DFT results

Crystal, Space group, System, Functional, Remark, Result
Ga4SnSb2Se, I-42m, -, r2SCAN0, -, theoretical band gap 1.4 eV
YRhC2, #38, +1% uniaxial strain along [010], HSE06 hybrid DFT, -, "density of states within about 0.2 eV of the Fermi level 0.121 states/eV per atom; energy relative to the unstrained cell 0.968 meV/atom; uniaxial stress, positive in tension 2.191 GPa"
K2CdBr2Cl2, #12, -, PET-OMAD-S (machine-learned potential), -, bulk modulus 18 GPa
SrMg3S4, #123, -, DFT-LDA, -, theoretical band gap 2.0 eV
LiZnPO4, I-4, -, DFT (PBEsol), -, electron effective mass 0.53 m_e
Ti2TaPb, #123, -, DFT (PBEsol), -, elastic Debye temperature 300.7 K
B5P3Sb2, R3m, +3% biaxial strain in the (0001) plane, r2SCAN meta-GGA, -, volume 15 Å³/atom
EuMgZnAl, #216, at 1.5 GPa, HSE06 hybrid DFT, -, density of states within about 0.2 eV of the Fermi level 0.300 states/eV per atom; spin polarisation near the Fermi level 14.45 %; largest spin moment on one atom 6.910 μB
TaMo2VSi4, #25, -, PET-MAD-S 1.6 (machine-learned potential), doubtful: it relaxed to a cell whose proportions differ from the given one's by over 8%, bulk modulus 184 GPa
NaYOsH6, #216, at 8 GPa, PET-OMat-S (machine-learned potential), -, volume 9 Å³/atom
In7P3AsSb3, #160, -, PET-MAD-S 1.6+D3(BJ) (machine-learned potential), -, formation energy -0.2 eV/atom
Ti4Mo3Ir, #47, -, DFT-LDA, doubtful: it includes the strain energy of another functional's geometry, formation energy -0.4 eV/atom
Cd6Zn2SSe7, #156, +1.5% biaxial strain in the (0001) plane, HISS, -, theoretical band gap 2.1 eV
GeRu2O6, #162, -, PBEsol+DMFT, -, largest lasting moment of a d shell in the paramagnet 0.774 μB; largest instantaneous moment of a d shell 1.728 μB; mass enhancement of the quasiparticles 1.839
ScMg3AlO6, #160, -, r2SCAN meta-GGA, -, lowest optical phonon at the zone centre (negative if imaginary) 83.25 cm⁻¹; mean electronic relative permittivity 3.164; long-wavelength refractive index (mean over directions) 1.779; birefringence (extraordinary less ordinary index) -0.083
RbCd4P2Bi, #166, -, r2SCAN meta-GGA, without LO-TO splitting, highest zone-center phonon 263 cm-1
HfNb5Pd2, #71, +1% biaxial strain in the (100) plane, r2SCAN meta-GGA, -, lattice constant a 3.478 Å; lattice constant b 4.456 Å; lattice constant c 18.18 Å; density 10.09 g/cm³; mean distance to the nearest neighbour 2.775 Å; shortest distance from Pd to its first shell of neighbours 2.743 Å
indium(I) selenide (In2Se), #164, "-1.5% biaxial strain in the (11-20) plane, other dimensions held", HSE06 hybrid DFT, without LO-TO splitting, highest zone-center phonon 125 cm-1
Al7P2Bi3Sb2, #160, -, AM05, doubtful: it includes the strain energy of another functional's geometry, formation energy 0.0 eV/atom
Sc3As2, #166, -, RPA@r2SCAN, -, formation energy -1.1 eV/atom
Zn6HfO8, Fm-3m, -, PBEsol+U, -, hole mass (harmonic mean over directions) 0.882 m_e; shear modulus (Hill average) 61.29 GPa; Young's modulus (Hill average) 161.9 GPa; elastic constant C11 209.6 GPa; elastic constant C12 121.1 GPa
Rh2Ni2AsP, P4mm, -, r2SCAN meta-GGA, -, lattice constant a 3.535 Å; lattice constant c 5.991 Å; density 9.520 g/cm³; mean distance to the nearest neighbour 2.289 Å
LiLa2NbO6, #146, -, DFT (PBEsol), -, formation energy -3.1 eV/atom
zirconium germanate (ZrGeO4), #119, -, DFT (PBEsol), -, elastic constant C33 257.0 GPa; elastic constant C44 39.82 GPa; Poisson's ratio (Hill average) 0.361; longitudinal speed of sound in a polycrystal 7.071 km/s; transverse speed of sound in a polycrystal 3.297 km/s; elastic Debye temperature 476.9 K
Ru2Ge, #71, -, DFT-LDA, -, volume 14 Å³/atom
Sn2Mg2S3Se, #25, -, evGW0@r2SCAN, -, theoretical band gap 1.0 eV
ZrSnS2Te2, P3m1, -, rVV10, -, formation energy -0.7 eV/atom
TaVIr2O8, #71, -, TM, -, density of states within about 0.4 eV of the Fermi level 0.341 states/eV per atom; spin polarisation near the Fermi level 19.63 %; largest spin moment on one atom 1.092 μB
V5Fe, Cmmm, -, DFT (PBEsol), -, volume 12 Å³/atom
ScGaBi2S6, #6, -, DFT (PBEsol), -, lowest optical phonon at the zone centre (negative if imaginary) 37.41 cm⁻¹
Ga3Al2P2Sb3, #160, -, MS0, -, hole mass (harmonic mean over directions) 0.150 m_e
Sc2RuCd2, #139, -, r2SCAN meta-GGA, -, formation energy -0.5 eV/atom